Calculated properties

Within GGA-PBEsol, trigonal NbTi2SiC4 (space group P3m1) is found to have a bulk modulus of 187 GPa.
Within EAM (force field), Ti3Al2 (space group R-3m) is found to have a volume per atom of 17.9 Å^3/atom.